## an N vacancy near the interface of Si3N4 on the polar faces of GaN, 0.8 Å into the GaN from interface 2, the N face, (000-1), of GaN against Si3N4, at a site bonded to 3 Ga + 1 Si
HSE06 hybrid DFT results
remark: one site in one model; a metastable level; this method missed its lab check
vertical level above valence band of GaN (charge +1 to 0): 3.48 eV
relaxation energy after the vertical transition (charge +1 to 0): 0.78 eV
vertical level above valence band of GaN (charge 0 to +1): 1.86 eV
relaxation energy after the vertical transition (charge 0 to +1): 0.84 eV
mass-weighted displacement ΔQ between the charge states (+1/0): 3.3 amu^½ Å

## interstitial O near the interface of Al2O3 on GaN(0001), 2.2 Å into the GaN from interface 1, the Ga face, (0001), of GaN against Al2O3, bonded to 4 Ga at charge +2, bonded to 3 Ga at charge -2
HSE06 hybrid DFT results
remark: one site in one model; a metastable level; not converged with the cell's size; this method missed its lab check; includes rebonding
vertical level above valence band of GaN (charge -1 to -2): 4.06 eV
relaxation energy after the vertical transition (charge -1 to -2): 2.14 eV
vertical level above valence band of GaN (charge -2 to -1): 0.72 eV
relaxation energy after the vertical transition (charge -2 to -1): 1.21 eV
mass-weighted displacement ΔQ between the charge states (-1/-2): 6.5 amu^½ Å

## interstitial H near the interface of SiO<sub>2</sub> on the polar faces of GaN, 1.6 Å into the amorphous SiO2 from interface 1, the Ga face, (0001), of GaN against SiO2, bonded to 1 O at charge +1, bonded to 1 Ga at charge -1
HSE06 hybrid DFT results
remark: one site in one model; a metastable level; the H stays a proton, with its electrons on the stack's own atoms; this method missed its lab check
vertical level above valence band of GaN (charge 0 to +1): 1.83 eV
relaxation energy after the vertical transition (charge 0 to +1): 1.21 eV
mass-weighted displacement ΔQ between the charge states (+1/0): 4.2 amu^½ Å

## an O vacancy near the interface of HfO2 on GaN(0001), 1.9 Å into the amorphous HfO2 from interface 2, the N face, (000-1), of GaN against HfO2, at a site bonded to 2 Hf
HSE06 hybrid DFT results
remark: one site in one model; one charge is only metastable; the glass itself may hold the carrier; this method missed its lab check; includes rebonding
vertical level above valence band of GaN (charge -2 to -1): 2.79 eV
relaxation energy after the vertical transition (charge -2 to -1): 1.06 eV
mass-weighted displacement ΔQ between the charge states (-1/-2): 6.2 amu^½ Å

## Ga vacancy near the interface of an Al<sub>2</sub>SiO<sub>5</sub> layer on a GaN(0001) substrate, interface 2: N-polar GaN(000-1) against Al<sub>2</sub>SiO<sub>5</sub>, site 4.1 Å into GaN with 4 N neighbours
HSE06 hybrid DFT results
remark: one site in one model; a metastable level; the defect moves or rebonds away from this site; not converged with the cell's size; this method missed its lab check; includes rebonding
vertical level above valence band of GaN (charge +2 to +1): 2.78 eV
relaxation energy after the vertical transition (charge +2 to +1): 1.43 eV
vertical level above valence band of GaN (charge +1 to +2): 0.14 eV
relaxation energy after the vertical transition (charge +1 to +2): 1.22 eV
mass-weighted displacement ΔQ between the charge states (+2/+1): 15.2 amu^½ Å